Computed values

gas-phase dissociation CuF(vtms) → Cu(vtms) + F, vtms: vinyltrimethylsilane by ωB97M-V//ωB97X-D3(BJ) (remark: not checked against measurements) -> BDE at 0 K 5.74 eV